DFT results

| Compound | Space group | System | Theory | Remark | Result |
|---|---|---|---|---|---|
| B2 YCu(110) surface | - | t_film = 12.3 Å | r2SCAN | - | work function φ 3.28 eV |
| ordered PbSnSTe0.25Se0.75 | R3m | - | PET-OMat-S (machine-learned potential) | - | atomic volume 28.3 Å3/atom |
| Fe3Co2 | - | thin film exposing the (0001) face, parent-cubic {111} orientation, thickness of about 8 Å, with replacement of the outermost cobalt by palladium | PBE | - | magnetization M 2.09 μB per atom |
| TiRe(010) surface | Cmmm | t_film = 18.2 Å | PBEsol | doubtful: it includes the strain energy of another functional's geometry | E_surf 2.81 J/m² |